* ordered Mo0.5W1.5OsTe4 (P1, no. 1): mBEEF (remark: doubtful: it includes the strain energy of another functional's geometry) formation energy referenced to the P-1 phases of Mo2OsTe4 and W2OsTe4 -2.044 meV/atom